We ran B3LYP-D4/C-PCM with no outer waters on [TaOCl(OH)4]2− in water (distorted octahedral, singlet) and found that its Ta–Cl bond distance is 2.830 Å, its Ta–O(oxido) bond length is 1.781 Å and its bond distance between tantalum and the hydroxyl oxygen is 2.028 Å.